Simulation summary

Q: What does HSE06-D3(BJ)//r2SCAN+rVV10 give for the reaction O-GeCl3* + H2O → O-GeCl2(OH)* + HCl (co-reactant's ligand exchange; following O-H* + GeCl4 → O-GeCl3* + HCl; the grafted Ge is bonded to one O of the surface) on α-cristobalite SiO2(101) with 4.9 single silanols per nm² (1.63 nm² cell) (remark: not checked against measurements)?
A: The adsorption energy before reaction (negative if bound) is -0.73 eV, the reaction energy (from the separated reactants to the separated products) is 0.11 eV, the reaction energy (from the separated reactants to the adsorbed products, before desorption) is -0.37 eV and the desorption energy of the gaseous product is 0.48 eV.

Q: What does r2SCAN+rVV10 give for the reaction SiH3(NiPr2) → SiH3* + NiPr2* (dissociative adsorption) on clean rutile TiO₂(110) (1.15 nm² slab cell) (remark: not checked against measurements; sensitive to the slab's thickness)?
A: The adsorption energy before reaction (negative if bound) is -1.03 eV, the reaction energy (from the separated reactants to the product) is -1.68 eV and the reaction energy (from the separated reactants to the product, at the best site found) is -1.87 eV.

Q: What does rev-vdW-DF2//r2SCAN+rVV10 give for the reaction O-H* + Ni(acac)2 → O-Ni(acac)* + Hacac (first ligand exchange) on hydroxylated alpha-Al₂O₃ (0001) surface with 15.3 bridging OH groups per square nanometre (1.37 nm² slab cell) (remark: not checked against measurements; a structure isn't fully relaxed)?
A: The adsorption energy before reaction (negative if bound) is -1.42 eV.

Q: What does r2SCAN+rVV10 give for the reaction N-H* + In(NMe2)3 → N-In(NMe2)2* + HNMe2 (first ligand exchange) on β-Si₃N₄(0001) terminated with 6.0 NH₂ and 6.0 NH groups per nm² (periodic cell with a 1.50 nm² cross section) (remark: not checked against measurements)?
A: The adsorption energy before reaction (negative if bound) is -1.47 eV, the reaction energy (from the separated reactants to the separated products) is -1.23 eV, the reaction energy (from the separated reactants to the separated products, at the best site found) is -1.54 eV, the reaction energy (from the separated reactants to the adsorbed products, before desorption) is -1.80 eV and the desorption energy of the gaseous product is 0.57 eV.

Task: estimate the HSE06-D3(BJ)//r2SCAN+rVV10 result for the etch step Cl2(g) → Cl (on a further Ge) + Cl (on a further Ge), with the surface's Ge-Ge and Ge-Ge parted, and Ge-H formed (the first reaction of Cl2 near the Ge-Ge back bond of (*Ge)GeCl3; once the site has reacted with 2 HCl) on Ge(111) with a monolayer of H (one on each outermost Ge atom) (periodic slab with a lateral area of 1.25 nm²) (remark: not checked against measurements).
Answer: adsorption energy before reaction (negative if bound) -0.29 eV and reaction energy (from the separated reactants to the product) -0.69 eV

Task: estimate the r2SCAN+rVV10 result for the etch step F2(g) → F (on a further Si) + F (on the site's neighbour Ge and the site's own Si), with the surface's Ge-Si (the named bond) parted (the first reaction of F2 near the Si-Ge back bond of (*Ge)(*Si)(*SiF)SiF; Ge in place of one of the site's Si neighbours) on (2×1)-reconstructed Si(100) surface with each dimer atom capped by a single F (periodic slab with a lateral area of 1.18 nm²) (remark: not checked against measurements).
Answer: adsorption energy before reaction (negative if bound) -0.19 eV and reaction energy (from the separated reactants to the product) -5.87 eV

Q: What does ωB97M-V//r2SCAN+rVV10 give for the reaction O-HfCl3* + H2O → O-HfCl2(OH)* + HCl (co-reactant's ligand exchange; following O-H* + HfCl4 → O-HfCl3* + HCl; the grafted Hf is bonded to one O and one OH of the surface) on amorphous InGaZnO4 with 6.9 OH per nm² (1.16 nm² cell) (remark: not checked against measurements; one patch of a glass that a learned potential made; other bonds change too; the reference surface relaxed to a lower form)?
A: The adsorption energy before reaction (negative if bound) is -1.36 eV, the reaction energy (from the separated reactants to the separated products) is 0.18 eV, the reaction energy (from the separated reactants to the adsorbed products, before desorption) is -0.30 eV and the desorption energy of the gaseous product is 0.48 eV.

Q: What does ωB97M-V//r2SCAN+rVV10 give for the ligand transfer O* + WOF4 → O-WOF3* + F*, which hands F to a top Hf atom (originally bonded to 6 O) on bare monoclinic HfO2(-111) (1.31 nm² cell) (remark: not checked against measurements)?
A: The adsorption energy before reaction (negative if bound) is -3.42 eV and the reaction energy (from the separated reactants to the product) is -3.03 eV.

Q: What does ωB97M-V//r2SCAN+rVV10 with a CCSD(T) cluster correction give for the etch step (*C)2CH2 + H(g) → (*C)CH3 + *C• (H• breaking the C-C back bond; once the site has reacted with 1 H2) on H-terminated diamond(100)-(2×1) with one H per dimer atom (lateral cell area of 1.01 nm²) (remark: not checked against measurements)?
A: The adsorption energy before reaction (negative if bound) is 0.00 eV and the reaction energy (from the separated reactants to the product) is 0.10 eV.

Q: What does HSE06-D3(BJ)//r2SCAN+rVV10 give for the etch step (*C)3Si• + HCl(g) → (*C)3SiCl + H(g) (the dangling bond taking Cl from HCl) on H-covered 4H-SiC(0001) with one adatom bound to each topmost Si (periodic slab with a lateral area of 0.98 nm²) (remark: not checked against measurements; on the hexagonally stacked one of this polytype's two terraces)?
A: The adsorption energy before reaction (negative if bound) is -0.17 eV, the reaction energy (from the separated reactants to the separated products) is -0.41 eV, the reaction energy (from the separated reactants to the adsorbed products, before desorption) is -0.42 eV and the desorption energy of the gaseous product is 0.01 eV.

Task: estimate the rev-vdW-DF2//r2SCAN+rVV10 result for the etch step SOCl2(g) → 2 Cl (each on 1 W) + SO (on 1 O) (SOCl2 breaking its S-Cl bond) on pristine monoclinic WO₃(001) (lateral cell area of 1.08 nm²) (remark: not checked against measurements).
Answer: adsorption energy before reaction (negative if bound) -0.51 eV and reaction energy (from the separated reactants to the product) -0.43 eV